First-principles data

Formula & System & Method & Remark & Log10 of the uptake rate on Mo(110) over that on Si3N4 (250 °C) \\
\hline
bare Mo(110) versus amorphous Si3N4 with 4.3 NH2 and 4.3 NH per nm² & initial uptake of MoCl5 after the inhibitor 3-hexyne (100 Pa; a full layer wherever it stays), precursor at 10 Pa & transition-state theory on optB88-vdW//r2SCAN+rVV10 (no better than guessing on published processes) & r2SCAN+rVV10 missed its lab check on sticking probabilities; first steps on ideal surfaces, not a film's selectivity; one patch of a glass that a learned potential made; the slab has a lower form; this approach missed its lab check on selectivity; uptake on Mo(110) is rough; uptake on Si3N4 may be too high & -0.8 \\